DFT results

At the a mean-field microkinetic model on r2SCAN+rVV10//rev-vdW-DF2 (worse than guessing on published processes) level, WO2Cl2/SiHCl3/H2 thermal ALD of WSi2 (dosed in that order) on Si-terminated t-WSi2(112) (t = tetragonal) (doses: 10 Pa for 2 s then 100 Pa for 10 s then 100 Pa for 10 s, with 5 s purges) (remark: this model missed its lab check; some by-products' volatility is assumed; saturation is unsure, as dense layers rebuild the surface; no growth of WSi2, with solid SiO2 favoured; that may be false, as this functional puts deposition too far uphill) shows a net Si growth per cycle at 400 °C of 0.00 atoms/nm² and a net W growth per cycle at 400 °C of 0.00 atoms/nm².
According to a mean-field microkinetic model on optB88-vdW//rev-vdW-DF2 (worse than guessing on published processes), thermal ALD of TaSi2 on Si-terminated TaSi2(10-12) using TaCl5, SiCl4 and H2 in sequence (doses: 10 Pa for 2 s then 100 Pa for 10 s then 100 Pa for 10 s, with 5 s purges) (remark: this model missed its lab check; some by-products' volatility is assumed; etching; that may be false, as this functional puts deposition too far uphill; the amount may depend on the film's assumed reach) has a net Si growth per cycle at 400 °C of -10 atoms/nm² and a net Ta growth per cycle at 400 °C of -5.0 atoms/nm².
According to a mean-field microkinetic model on RPBE//rev-vdW-DF2 (worse than guessing on published processes), TiSi2 growth on silicon-terminated C49-TiSi2(021) (indexed with a < c < b) by thermal ALD with sequential TiCl4 and SiH4 pulses (doses: 10 Pa for 2 s then 100 Pa for 10 s, with 5 s purges) (remark: this model missed its lab check; some by-products' volatility is assumed; no growth of TiSi2; that may be false, as this functional puts deposition too far uphill; not yet steady) has a net Si growth per cycle at 300 °C of 0.017 atoms/nm², a net Ti growth per cycle at 300 °C of 0.00 atoms/nm², a net Si growth per cycle at 400 °C of 0.00 atoms/nm² and a net Ti growth per cycle at 400 °C of 0.00 atoms/nm².